Within DFT-PBEsol, the (110) surface of AlFe2Si [Fm-3m] (7.9 Å film) (remark: doubtful) is found to have a mean distance to the nearest neighbour of 2.388 Å, a distance between the film's outermost nuclei of 6.325 Å and a shortest distance between two atoms of 2.373 Å.
Within DFT-PBEsol, the (110) surface plane of AlInSc₃N₅ [I4mm, #107] (8.9 Å thin film) is found to have a mean distance to the nearest neighbour of 2.112 Å, a distance between the film's outermost nuclei of 6.946 Å and a shortest distance between two atoms of 1.975 Å.
Within DFT-PBEsol, the (0001) surface plane of hexagonal gadolinium trichloride (6.1 Å thin film) is found to have a mean distance to the nearest neighbour of 2.680 Å, a distance between the film's outermost nuclei of 4.488 Å and a shortest distance between two atoms of 2.628 Å.
The (110) surface plane of Al₂RhIr [P4/mmm, #123] (8.4 Å thin film) was studied in DFT-r2SCAN, where its mean distance to the nearest neighbour equals 2.537 Å, its distance between the film's outermost nuclei equals 6.478 Å and its shortest distance between two atoms equals 2.498 Å.
The (110) surface plane of VTiSi₄ [F222, #22] (6.1 Å thin film) was studied in DFT-PBE, where its mean distance to the nearest neighbour equals 2.455 Å, its distance between the film's outermost nuclei equals 5.228 Å and its shortest distance between two atoms equals 2.429 Å.
The (110) surface of zinc-blende AlP [F-43m] (17.5 Å film) was studied in DFT-PBE, where its mean distance to the nearest neighbour equals 2.365 Å, its distance between the film's outermost nuclei equals 15.94 Å and its shortest distance between two atoms equals 2.331 Å.
The (110) surface of NbP [I41md] (3.5 Å film) was studied in DFT-r2SCAN, where its mean distance to the nearest neighbour equals 2.457 Å, its distance between the film's outermost nuclei equals 2.779 Å and its shortest distance between two atoms equals 2.437 Å.
The (010) surface of HfCoNiSi2 [C2/m] (5.5 Å film) was studied in DFT-r2SCAN, where its mean distance to the nearest neighbour equals 2.313 Å, its distance between the film's outermost nuclei equals 4.122 Å and its shortest distance between two atoms equals 2.163 Å.
Within DFT-PBEsol, the (110) surface plane of aluminium arsenide (14.1 Å thin film) is found to have a mean distance to the nearest neighbour of 2.445 Å, a distance between the film's outermost nuclei of 12.51 Å and a shortest distance between two atoms of 2.425 Å.
Within DFT-PBEsol, the (112̄0) surface plane of calcium subnitride [R3̄m, #166] (3.6 Å thin film) is found to have a mean distance to the nearest neighbour of 2.182 Å, a distance between the film's outermost nuclei of 1.902 Å and a shortest distance between two atoms of 2.182 Å.
Within DFT-PBE, the (100) surface plane of ZnPdMg₄ [C2/m, #12] (20.1 Å thin film) is found to have a mean distance to the nearest neighbour of 2.767 Å, a distance between the film's outermost nuclei of 18.18 Å and a shortest distance between two atoms of 2.735 Å.
The (001) surface plane of niobium(IV) sulfide [I4₁/amd, #141] (11.9 Å thin film) was studied in DFT-PBEsol, where its mean distance to the nearest neighbour equals 2.391 Å, its distance between the film's outermost nuclei equals 9.924 Å and its shortest distance between two atoms equals 2.314 Å.
Within DFT-PBE, the (112̄0) surface plane of CoRh [P6̄m2, #187] (8.0 Å thin film) is found to have a mean distance to the nearest neighbour of 2.491 Å, a distance between the film's outermost nuclei of 6.677 Å and a shortest distance between two atoms of 2.422 Å.
A freestanding sheet of Sb₂AsClBr₂ [Pmn2₁, #31] (2-layer slab) was studied in PBE+D3(BJ) (remark: doubtful: the cells may differ in a second way, such as a distortion that only some of them made, so their differences needn't come from the stated change), where its mean distance to the nearest neighbour equals 2.748 Å, its height between the outermost atoms equals 16.76 Å and its mean spacing of the layers equals 8.449 Å.
Within DFT-PBEsol, the (010) surface of NbW2SiGe5 [Cm] (7.0 Å film) is found to have a mean distance to the nearest neighbour of 2.591 Å, a distance between the film's outermost nuclei of 5.065 Å and a shortest distance between two atoms of 2.485 Å.
The (111) surface of Fe [Fm-3m] (3.9 Å film) was studied in DFT-PBEsol, where its mean distance to the nearest neighbour equals 2.291 Å, its distance between the film's outermost nuclei equals 1.822 Å and its shortest distance between two atoms equals 2.291 Å.
The (010) surface plane of bismuth antimonate [Cmmm, #65] (14.9 Å thin film) was studied in DFT-PBE, where its mean distance to the nearest neighbour equals 2.068 Å, its distance between the film's outermost nuclei equals 13.36 Å and its shortest distance between two atoms equals 1.977 Å.
Within rev-vdW-DF2, a freestanding sheet of boron monophosphide [P6₃/mmc, #194] (5-layer slab) is found to have a mean distance to the nearest neighbour of 1.855 Å, a height between the outermost atoms of 14.38 Å and a mean spacing of the layers of 3.596 Å.
Within DFT-PBEsol, the (101̄1) surface plane of 3R-calcium disilicide [R3̄m, #166] (16.1 Å thin film) is found to have a mean distance to the nearest neighbour of 2.584 Å, a distance between the film's outermost nuclei of 13.74 Å and a shortest distance between two atoms of 2.352 Å.
The (100) surface plane of MoTa [Cmmm, #65] (8.1 Å thin film) was studied in DFT-PBE, where its mean distance to the nearest neighbour equals 2.673 Å, its distance between the film's outermost nuclei equals 6.282 Å and its shortest distance between two atoms equals 2.615 Å.
The (0001) surface of Ag2In3 [P-3m1] (11.7 Å film) was studied in DFT-PBEsol, where its mean distance to the nearest neighbour equals 2.861 Å, its distance between the film's outermost nuclei equals 9.991 Å and its shortest distance between two atoms equals 2.843 Å.
The (010) surface plane of titanium monosilicide [Cmmm, #65] (10.3 Å thin film) was studied in DFT-PBEsol, where its mean distance to the nearest neighbour equals 2.622 Å, its distance between the film's outermost nuclei equals 8.306 Å and its shortest distance between two atoms equals 2.621 Å.
Within DFT-PBE, the (101̄0) surface plane of AlSc₂N₃ [P3̄m1, #164] (8.1 Å thin film) is found to have a mean distance to the nearest neighbour of 2.007 Å, a distance between the film's outermost nuclei of 6.771 Å and a shortest distance between two atoms of 1.893 Å.
Within rev-vdW-DF2, a freestanding sheet of PbSnO₂ [P4/nmm, #129] (1 monolayer) is found to have a mean distance to the nearest neighbour of 2.277 Å, a height between the outermost atoms of 2.409 Å and a lattice constant a of 3.895 Å.
The (010) surface of NaCd [Pmmn] (10.5 Å film) was studied in DFT-PBEsol, where its mean distance to the nearest neighbour equals 3.070 Å, its distance between the film's outermost nuclei equals 9.450 Å and its shortest distance between two atoms equals 2.994 Å.
The (001) surface plane of Cu₂As [P4/nmm, #129] (17.8 Å thin film) was studied in DFT-PBE, where its mean distance to the nearest neighbour equals 2.527 Å, its distance between the film's outermost nuclei equals 15.59 Å and its shortest distance between two atoms equals 2.448 Å.
The (110) surface of Sc4InN5 [I4/mmm] (4.5 Å film) was studied in DFT-r2SCAN, where its mean distance to the nearest neighbour equals 2.146 Å, its distance between the film's outermost nuclei equals 2.388 Å and its shortest distance between two atoms equals 2.115 Å.
Within DFT-PBEsol, the (101̄0) surface plane of wurtzite indium monoarsenide (7.4 Å thin film) is found to have a mean distance to the nearest neighbour of 2.595 Å, a distance between the film's outermost nuclei of 5.597 Å and a shortest distance between two atoms of 2.559 Å.
The (0001) surface plane of Mo₂WNb₂ [R3̄m, #166] (9.2 Å thin film) was studied in DFT-PBEsol, where its mean distance to the nearest neighbour equals 2.617 Å, its distance between the film's outermost nuclei equals 7.703 Å and its shortest distance between two atoms equals 2.479 Å.
The (0001) surface of Ag [R-3m] (7.1 Å film) was studied in DFT-r2SCAN, where its mean distance to the nearest neighbour equals 2.887 Å, its distance between the film's outermost nuclei equals 4.729 Å and its shortest distance between two atoms equals 2.887 Å.
Within DFT-PBE, the (11-20) surface of GaAlNP [R3m] (5.3 Å film) is found to have a mean distance to the nearest neighbour of 1.989 Å, a distance between the film's outermost nuclei of 4.345 Å and a shortest distance between two atoms of 1.811 Å.
The (010) surface plane of Sb₄Te₅Se [Cm, #8] (6.3 Å thin film) was studied in DFT-PBEsol, where its mean distance to the nearest neighbour equals 2.793 Å, its distance between the film's outermost nuclei equals 6.342 Å and its shortest distance between two atoms equals 2.561 Å.